Calculated properties

Crystal; Space group; Case; Functional; Remark; Result
Zr₂Ta₂Rh; I4/mmm; (101)-oriented surface, film 9.7 angstroms in thickness; r2SCAN meta-GGA; -; electronic DOS in a window of about ±0.2 eV centered on the Fermi energy 0.877 states/eV per atom
WSi₂C₃; -; slab model of the (010) surface, ca. 14 Å thick, in the ordered crystal's own setting; vdW-DF3-opt1; -; electronic DOS in a window of about ±0.2 eV centered on the Fermi energy 0.321 states/eV per atom
Sc₅Bi; Cmmm; -; r²SCAN+SOC; -; electronic DOS in a window of about ±0.2 eV centered on the Fermi energy 1.526 states/eV per atom
Sr₆RhSb₂; -; slab model of the (101̄0) surface, ≈8-Å-thick layer with the outermost Sr substituted by Na, indices in the ordered crystal's lattice basis; r2SCAN meta-GGA; -; electronic DOS in a window of about ±0.2 eV centered on the Fermi energy 0.358 states/eV per atom
Ti₅Te; Cmmm; (100)-oriented surface, film 4.0 angstroms in thickness; r2SCAN meta-GGA; -; electronic DOS in a window of about ±0.2 eV centered on the Fermi energy 1.322 states/eV per atom
ScPd4Au3; I4/mmm; (100) surface, 10.2 Å film; r2SCAN meta-GGA; -; electronic DOS in a window of about ±0.2 eV centered on the Fermi energy 0.267 states/eV per atom
La2Fe3; P-3m1; (10-10) surface, 7.0 Å film; GGA-PBEsol; -; "electronic DOS in a window of about ±0.2 eV centered on the Fermi energy 1.185 states/eV per atom; degree of spin polarisation around EF 20.37 %; largest on-site spin moment 1.720 μB"
SrAu5Zn; I-4m2; (100) surface, 3.6 Å film; r2SCAN meta-GGA; -; electronic DOS in a window of about ±0.2 eV centered on the Fermi energy 0.332 states/eV per atom
Fe2Rh3Cu; P-3m1; (10-10) surface, 7.2 Å film; r2SCAN meta-GGA; -; "electronic DOS in a window of about ±0.2 eV centered on the Fermi energy 0.560 states/eV per atom; degree of spin polarisation around EF -62.15 %; largest on-site spin moment 3.490 μB"
PtPd5; C2/m; (010) surface, 16.5 Å film; r²SCAN+SOC; -; electronic DOS in a window of about ±0.2 eV centered on the Fermi energy 1.951 states/eV per atom
Cr2GaC; R-3m; (11-20) surface, 5.7 Å film; r2SCAN meta-GGA; -; "electronic DOS in a window of about ±0.2 eV centered on the Fermi energy 0.562 states/eV per atom; degree of spin polarisation around EF 7.69 %; largest on-site spin moment 2.885 μB"
Hf2CN; I41/amd; -; GGA-PBEsol; -; electronic DOS in a window of about ±0.2 eV centered on the Fermi energy 0.209 states/eV per atom
TiMoN; I41md; (110) surface, 4.4 Å film; GGA-PBEsol; -; electronic DOS in a window of about ±0.2 eV centered on the Fermi energy 1.020 states/eV per atom
WCrO₄; Cmmm; (010)-oriented surface, film 13.4 angstroms in thickness; HSE06 hybrid DFT; not the ground state; "electronic DOS in a window of about ±0.2 eV centered on the Fermi energy 0.130 states/eV per atom; largest on-site spin moment 2.670 μB"
MgAg3ZnGa; P21/m; (100) surface, 7.4 Å film; HSE06 hybrid DFT; doubtful; electronic DOS in a window of about ±0.2 eV centered on the Fermi energy 0.406 states/eV per atom
Zr₃Fe₂Rh; -; slab model of the (110) surface, ~9 Å thick ({110} of the parent cubic lattice), outermost Fe replaced by Ni; r2SCAN meta-GGA; -; "electronic DOS in a window of about ±0.2 eV centered on the Fermi energy 0.605 states/eV per atom; degree of spin polarisation around EF 23.32 %; largest on-site spin moment 1.734 μB"
MgLaAgIn; F4̄3m; (110)-oriented surface, film 12.9 angstroms in thickness; r2SCAN meta-GGA; -; electronic DOS in a window of about ±0.2 eV centered on the Fermi energy 0.521 states/eV per atom
NbSiC₂; Pmn2₁; -; GGA-PBEsol; -; "electronic DOS in a window of about ±0.2 eV centered on the Fermi energy 0.468 states/eV per atom; arithmetic mean of the Voigt and Reuss shear moduli 59.45 GPa; Young's modulus (Voigt–Reuss–Hill average) 162.3 GPa; Poisson's ratio (Voigt–Reuss–Hill average) 0.365; longitudinal sound velocity vl (polycrystalline) 7.477 km s⁻¹; aggregate shear-wave velocity VS 3.446 km s⁻¹"
Ti₂PdNi₂; P4/mbm; -; AM05; -; electronic DOS in a window of about ±0.2 eV centered on the Fermi energy 0.593 states/eV per atom
SrPd₄Si₄; -; slab model of the (100) surface, ≈8-Å-thick layer with the outermost Pd substituted by Ni, indices in the ordered crystal's lattice basis; HSE12s+SOC; -; electronic DOS in a window of about ±0.2 eV centered on the Fermi energy 0.176 states/eV per atom
SmNi2Si2; I4/mmm; -; N12; -; "electronic DOS in a window of about ±0.2 eV centered on the Fermi energy 1.871 states/eV per atom; degree of spin polarisation around EF 59.00 %; largest on-site spin moment 5.346 μB"
Pd₂Au; C2/c; (001)-oriented surface, film 6.9 angstroms in thickness; OFR2; -; electronic DOS in a window of about ±0.2 eV centered on the Fermi energy 1.813 states/eV per atom
Ta₂W; I4/mmm; (001)-oriented surface, film 9.8 angstroms in thickness; mBEEF; -; electronic DOS in a window of about ±0.2 eV centered on the Fermi energy 0.850 states/eV per atom
BaSnBi₂; Cmcm; (001)-oriented surface, film 9.0 angstroms in thickness; GGA-PBEsol; -; electronic DOS in a window of about ±0.2 eV centered on the Fermi energy 0.544 states/eV per atom
Pd₂Ga₂Al; -; slab model of the (101̄0) surface, ≈11-Å-thick layer with the outermost Ga substituted by Sn, indices in the ordered crystal's lattice basis; r2SCAN meta-GGA; -; electronic DOS in a window of about ±0.2 eV centered on the Fermi energy 0.404 states/eV per atom
Mg₂Pd₃Sn₂; R3m; (112̄0)-oriented surface, film 4.5 angstroms in thickness; r2SCAN meta-GGA; -; electronic DOS in a window of about ±0.2 eV centered on the Fermi energy 0.431 states/eV per atom
Hf₃Pd₂NiGaAl₂; Amm2; (010)-oriented surface, film 18.2 angstroms in thickness; mBEEF; -; electronic DOS in a window of about ±0.2 eV centered on the Fermi energy 0.491 states/eV per atom
GdSi; Pnma; (010) surface, 7.7 Å film; r2SCAN meta-GGA; -; "electronic DOS in a window of about ±0.2 eV centered on the Fermi energy 0.335 states/eV per atom; degree of spin polarisation around EF 64.89 %; largest on-site spin moment 7.323 μB"
IrCo₈; I4/mmm; (001)-oriented surface, film 5.3 angstroms in thickness; HSEsol; doubtful: the cells may be in different spin or electronic states, so their differences needn't come from the stated change; "electronic DOS in a window of about ±0.2 eV centered on the Fermi energy 0.242 states/eV per atom; degree of spin polarisation around EF -24.89 %; largest on-site spin moment 2.222 μB"
RhNi₃; Pmmn; -; GAM; -; "electronic DOS in a window of about ±0.2 eV centered on the Fermi energy 1.368 states/eV per atom; degree of spin polarisation around EF -76.52 %; largest on-site spin moment 1.023 μB"
YNb₂Ru₃; P4/mmm; (110)-oriented surface, film 4.4 angstroms in thickness; r2SCAN meta-GGA; -; electronic DOS in a window of about ±0.2 eV centered on the Fermi energy 0.693 states/eV per atom
Ru₃Co₂Ni; P3m1; (112̄0)-oriented surface, film 7.9 angstroms in thickness; DFT-LDA; -; "electronic DOS in a window of about ±0.2 eV centered on the Fermi energy 1.369 states/eV per atom; degree of spin polarisation around EF -33.94 %; largest on-site spin moment 1.848 μB"